First-principles data

formula & symmetry & case & theory & remark & result \\
\hline
interstitial O at the coincidence interface of Si-terminated CoSi2(111) with bcc Ta(110) & - & one solute atom per 1.22 nm², matched at 5:8 surface cells, rotated by 24.7°, Ta strained by 0.5% and -1.5% & DFT-r2SCAN & not checked against measurements; an idealized interface, with no sites tried inside the Ta; the conductor would break within itself first & free-surface segregation energy from an interstitial site in bulk CoSi2 (negative if bound) (solute on the Ta fracture surface) -4.37 eV \\
NiSi & Pnma & H atoms randomly occupying interstitial sites, 6.2 per 100 lattice sites, atoms at rest, averaged over directions & LDA + Kubo-Greenwood on PBEsol geometries & not checked against measurements; the extrapolation to zero broadening is over 20% unsure; may be somewhat high, as the method gives the perfect crystal a resistivity too & residual resistivity 4.4 μΩ cm; residual resistivity per defect concentration 0.70 μΩ cm per % of sites \\
reaction Al(acac)(CH3)2* → Al(acac)(CH3)* + CH3* on Rh(111) & - & acac: acetylacetonate & RPBE//rev-vdW-DF2 & this method puts whole depositions too far uphill; a bond is so stretched that an adsorbate may be little more than its pieces & reaction energy (each species adsorbed separately) -0.39 eV \\
gaseous B(allyl)Cl2 & - & name: (allyl)dichloroborane & ωB97M-V//ωB97X-D3(BJ) & not checked against measurements & vertical ionization energy 9.76 eV; adiabatic ionization energy 9.28 eV; adiabatic electron affinity 0.37 eV; anion vertical detachment energy 2.61 eV \\